Computed values

GeGaPSe [P3m1, no. 156] by BLYP+D3 => cell volume per atom 24.2 Å³ per atom
CuZnScSe3 [Cm, no. 8] by MACE-MPA-0 (machine-learned potential) => K0 49 GPa
Sc4In3N7 [I4/mmm, no. 139], (001) plane strained biaxially by +1% by HSE => calculated smallest direct gap 1.689 eV
Sn2SiGe2 [R3m] by SevenNet-0 (machine-learned potential) (remark: without LO-TO splitting) => highest optical phonon frequency at Γ 308 cm-1
Mn3Hg3S4Te2 [P3m1] by MACE-MPA-0 (machine-learned potential) => wavenumber of the lowest-lying optical phonon at the Brillouin zone centre (negative if imaginary) 17.06 cm-1
Na3ClI2 [Imm2, no. 44] by GGA-PBEsol => calculated smallest direct gap 3.587 eV
NbNi2Pt3Al2 [P3m1] by MS2 (remark: doubtful: it includes the strain energy of another functional's geometry) => formation enthalpy -0.58 eV/atom
Co7RuNi2 [P3m1, no. 156] by SevenNet-l3i5 (machine-learned potential) => cell volume per atom 11.3 Å³ per atom
KAlSe2 [I4/mcm, no. 140], (001) plane strained biaxially by -1.2% by HSE06+BSE => 50th-percentile optical transition energy 5.919 eV
Hg2Cd4S3Se3 [P3m1] by TASK => harmonic mean of the directional hole effective masses 0.305 m₀
Rh5MgAl4 [P4/mmm, no. 123] by r2SCAN+SOC => density of electronic states g(E) within roughly 0.2 eV on either side of the Fermi level 0.175 states/eV per atom
La2CoIr3B4C2 [P42/mcm] by MACE-MPA-0 (machine-learned potential) => K0 178 GPa
Na5CoSeO2 [P4/mmm, no. 123] by GGA-PBEsol => crystal density 2.747 g/cm3, avg. NN distance rNN 2.208 Å, a-axis length 4.640 Å, unit-cell parameter c 7.997 Å, average of the 2 shortest interatomic distances from the Na site 2.318 Å
CoRhAl5 [R3m, no. 160] by PET-OMat-S (machine-learned potential) => G_Hill 53.36 GPa, VRH Young's modulus 138.0 GPa, stiffness matrix element C11 179.7 GPa, stiffness matrix element C12 83.40 GPa, stiffness matrix element C13 60.25 GPa, stiffness matrix element C33 238.2 GPa
wurtzite lithium chloride by PET-OMat-S (machine-learned potential) => energy difference ΔE vs. the rock salt (B1) structure -24.59 meV atom⁻¹
La2O3 [Pnma], +0.5% biaxial strain in the (100) plane by HSE => calculated smallest direct gap 4.110 eV [measured: La2O3 (C-form, Ia-3): optical gap = 5.6 eV (film, onset of strong absorption, UV absorption edge)]
EuRh2 [Fd-3m], -3.6% biaxial strain in the (001) plane by PBEsol+SOC => total magnetic moment per atom 2.08 μ_B/atom
Pt3Cu4Sn [C2/m, no. 12], same cell size and shape as Pt3Pd4Sn by r2SCAN+rVV10 => density of electronic states g(E) within roughly 0.2 eV on either side of the Fermi level 0.334 states/eV per atom
Mn2Al3Ga3 [C222], -1.2% biaxial strain in the (001) plane by PET-OMat-S (machine-learned potential) => cell volume per atom 14.1 Å³ per atom
AlB4NP4 [R3m, no. 160], at 10 GPa by GFN1-xTB (tight binding) => calculated band gap 0.00 eV
Ag2SnS2Te [Cmc2_1, no. 36], uniaxial ε_[100] = +1.5%, ε⊥ = 0 by MACE-MPA-0 (machine-learned potential) => strain energy Es 1.105 meV atom⁻¹, uniaxial stress (tension positive) 0.848 GPa
CuHg2InS4 [Cm, no. 8], -3.6% equibiaxial strain in (100), other strain components zero by vdW-DF-C09 => strain energy Es 24.41 meV atom⁻¹, avg. in-plane stress (+ = tension) -5.006 GPa
Mg4MnSe4Te [I-4] by PET-OMat-S (machine-learned potential) => formation enthalpy -1.00 eV/atom
C7H5Br2NO2 [P-1, no. 2], ε_[001] = +3%, uniaxial by MN12-SX => calculated band gap 3.70 eV
Hf2Co2Cu [P4/mbm] by PBEsol+SOC => calculated band gap 0.00 eV
RbLi2CrO4 [I-42m, no. 121], AFM stacking of FM (101) layers by HSE => calculated band gap 2.70 eV
Eu2AgAuAs2 [P-6m2], +1% uniaxial strain along [1-100] by GGA-PBEsol => cell volume per atom 22.4 Å³ per atom
Li4SiGeS6 [Cm, no. 8], (001) plane strained biaxially by -1.5% by vdW-DF-cx => cell volume per atom 19.7 Å³ per atom
Sr2Te3 [P-1, no. 2] by r²SCAN => cell volume per atom 38.0 Å³ per atom
Cu2Ga2Sn [P-3m1, no. 164] by SG4 => density of electronic states g(E) within roughly 0.2 eV on either side of the Fermi level 0.315 states/eV per atom
Sb6TeO12 [R-3] by r²SCAN => K0 22 GPa
Pb2CoVO6 [Fm-3m, no. 225], same cell size and shape as Pb2CoNbO6 by PBEsol+DMFT => maximum long-time d-shell magnetic moment in the paramagnetic phase 3.689 μB, largest instantaneous d-shell magnetic moment 3.731 μB